Calculated properties

gaseous ScH(vinyl)2⁺ (doublet, rearranged, cation of: hydridodivinylscandium) was studied in ωB97X-D3(BJ), where its shortest Sc-H distance equals 1.767 Å.